{"compound": "4H-silicon carbide", "system": "tungsten replacing silicon, 4H polytype, charge -1, spin 3/2, on the hexagonal site of Si, about C3v symmetry, nucleus: C with 4 Si at 1.88 to 1.90 Å, 3.6 Å from the atom with the most spin, mean of 3 alike", "method": "PBEsol on HSE06 geometries", "remark": "a mean over unlike nuclei or directions", "isotropic HFCC for ¹³C [MHz]": 6.71, "b(¹³C) (where A∥ = a + 2b) [MHz]": 0.28, "spin-up minus spin-down electron count in the atom's Voronoi cell [electrons]": 0.008}
{"compound": "diamond (carbon)", "system": "fluorine at a substitutional site, charge -1, spin 1, about C3v symmetry, nucleus: C with 4 C at 1.54 to 1.55 Å, 2.51 Å from the atom with the most spin, mean of 3 alike", "method": "PBEsol on HSE06 geometries", "isotropic HFCC for ¹³C [MHz]": 7.34, "b(¹³C) (where A∥ = a + 2b) [MHz]": -0.66, "spin-up minus spin-down electron count in the atom's Voronoi cell [electrons]": 0.013}